Simulation summary

Mg7PbSe6Te2 (space group Amm2)
functional: GGA-PBEsol
volume: 29.2 Å³/atom